Simulation summary

| Formula | Case | Functional | Remark | Thermodynamic charge-state transition energy (+6/+5) measured from the valence band top of amorphous InGaZnO4 [eV] |
|---|---|---|---|---|
| substitutional nitrogen (N_O) with additional hydrogen near the a-Al2O3/a-InGaZnO4 heterointerface | at a depth of 0.2 Å in amorphous InGaZnO4 from interface 1 | TASK | one site in one model; the passivant doesn't stay bonded at the defect; includes a wider rearrangement of the stack; an unsure charge correction; its depth differs with its charge; the same calculation in HSE06 missed its lab check | 1.06 |